r2SCAN meta-GGA predicts that LaMgGa [P-62m] has a calculated density of 5.03 g/cm³, an E_hull (compound itself excluded from the hull) of -45 meV atom⁻¹, a crystal binding energy relative to isolated atoms of 3.38 eV/atom and a DOS at the Fermi level of 0.15 per eV per atom. r2SCAN meta-GGA gives PbSc2Zr2O6 [I4/mmm] a calculated density of 6.24 g/cm³, an E_hull (compound itself excluded from the hull) of 91 meV atom⁻¹, a crystal binding energy relative to isolated atoms of 6.80 eV/atom and a DOS at the Fermi level of 0.08 per eV per atom. r2SCAN+rVV10 gives orthorhombic LiMgPO₄ [Pna2₁, #33] a calculated density of 2.52 g/cm³, an E_hull (compound itself excluded from the hull) of 64 meV atom⁻¹ and a crystal binding energy relative to isolated atoms of 5.38 eV/atom. r2SCAN meta-GGA predicts that monoclinic NaCrGeS₄ [Pm, #6] has a calculated density of 3.18 g/cm³, an E_hull (compound itself excluded from the hull) of 31 meV atom⁻¹ and a crystal binding energy relative to isolated atoms of 3.76 eV/atom. r2SCAN meta-GGA predicts that rhombohedral Sc₃Al₂C₂O₂N [R3̄m, #166] has a calculated density of 3.72 g/cm³, an E_hull (compound itself excluded from the hull) of 18 meV atom⁻¹ and a crystal binding energy relative to isolated atoms of 6.46 eV/atom. r2SCAN meta-GGA gives Na3BiMg2O6 [C2/m] a calculated density of 5.09 g/cm³, an E_hull (compound itself excluded from the hull) of -15 meV atom⁻¹ and a crystal binding energy relative to isolated atoms of 4.19 eV/atom. r2SCAN meta-GGA gives Pt2InS3 [P-3m1] a calculated density of 8.53 g/cm³, an E_hull (compound itself excluded from the hull) of 95 meV atom⁻¹, a crystal binding energy relative to isolated atoms of 4.30 eV/atom and a DOS at the Fermi level of 0.26 per eV per atom. GGA-PBEsol gives tetragonal KZn₄SnAs₂ [P4/mmm, #123] a calculated density of 5.40 g/cm³ and a DOS at the Fermi level of 0.09 per eV per atom. r2SCAN+rVV10 gives CoTeSeCl2 [Cm] a calculated density of 4.84 g/cm³, an E_hull (compound itself excluded from the hull) of 120 meV atom⁻¹ and a crystal binding energy relative to isolated atoms of 3.09 eV/atom. rev-vdW-DF2 predicts that rhombohedral Y₂OsBr₂ [R3̄m, #166] has a calculated density of 6.44 g/cm³, an E_hull (compound itself excluded from the hull) of 252 meV atom⁻¹ and a DOS at the Fermi level of 0.37 per eV per atom. r2SCAN meta-GGA gives monoclinic Mg₂Ti₄C₃O₃ [C2/m, #12] a calculated density of 4.56 g/cm³, an E_hull (compound itself excluded from the hull) of 12 meV atom⁻¹, a crystal binding energy relative to isolated atoms of 6.44 eV/atom and a DOS at the Fermi level of 0.20 per eV per atom. r2SCAN meta-GGA predicts that cubic Ca₂ReH₆ [Fm3̄m, #225] has a calculated density of 4.61 g/cm³, an E_hull (compound itself excluded from the hull) of 12 meV atom⁻¹, a crystal binding energy relative to isolated atoms of 3.32 eV/atom and a DOS at the Fermi level of 0.84 per eV per atom. r2SCAN+rVV10 predicts that monoclinic SbAsO₃ [P2₁/c, #14] has a calculated density of 4.83 g/cm³, an E_hull (compound itself excluded from the hull) of 42 meV atom⁻¹ and a crystal binding energy relative to isolated atoms of 4.23 eV/atom. r2SCAN meta-GGA predicts that orthorhombic Na₃VO₄ [Pmn2₁, #31] has a calculated density of 2.60 g/cm³, an E_hull (compound itself excluded from the hull) of -82 meV atom⁻¹ and a crystal binding energy relative to isolated atoms of 4.75 eV/atom. Experiment gives Na3VO4 (cubic) a density of 2.722 g/cm³. r2SCAN meta-GGA predicts that orthorhombic KBBr₄ [Pnna, #52] has a calculated density of 3.25 g/cm³, an E_hull (compound itself excluded from the hull) of 20 meV atom⁻¹ and a crystal binding energy relative to isolated atoms of 3.12 eV/atom. r2SCAN+rVV10 predicts that Na4BaAsP [R3m] has a calculated density of 3.09 g/cm³, an E_hull (compound itself excluded from the hull) of 24 meV atom⁻¹ and a crystal binding energy relative to isolated atoms of 2.62 eV/atom. r2SCAN meta-GGA predicts that LiMgAuIn [F-43m] has a calculated density of 8.00 g/cm³, a crystal binding energy relative to isolated atoms of 2.78 eV/atom and a DOS at the Fermi level of 0.22 per eV per atom. r2SCAN meta-GGA predicts that LaOs3Si2 [P6/mmm] has a calculated density of 12.51 g/cm³, an E_hull (compound itself excluded from the hull) of 234 meV atom⁻¹, a crystal binding energy relative to isolated atoms of 6.67 eV/atom and a DOS at the Fermi level of 0.37 per eV per atom. GGA-PBEsol predicts that rhombohedral Li₂Cd₂Zn [R3̄m, #166] has a calculated density of 6.06 g/cm³ and a DOS at the Fermi level of 0.28 per eV per atom. r2SCAN meta-GGA gives monoclinic Ag₂PbO₂ [C2/c, #15] a calculated density of 8.55 g/cm³, an E_hull (compound itself excluded from the hull) of -11 meV atom⁻¹ and a crystal binding energy relative to isolated atoms of 3.48 eV/atom. r2SCAN+rVV10 predicts that orthorhombic CsBrF₄ [Immm, #71] has a calculated density of 4.26 g/cm³, an E_hull (compound itself excluded from the hull) of -74 meV atom⁻¹ and a crystal binding energy relative to isolated atoms of 2.77 eV/atom. r2SCAN meta-GGA gives KTeO2F [Cc] a calculated density of 3.87 g/cm³ and a crystal binding energy relative to isolated atoms of 3.66 eV/atom. GGA-PBEsol gives tetragonal NiPtCuGa [P4/nmm, #129] a calculated density of 12.71 g/cm³ and a DOS at the Fermi level of 0.30 per eV per atom. r2SCAN+rVV10 predicts that monoclinic HfGeTe₂Se [C2/m, #12] has a calculated density of 6.72 g/cm³, an E_hull (compound itself excluded from the hull) of 22 meV atom⁻¹ and a crystal binding energy relative to isolated atoms of 4.45 eV/atom.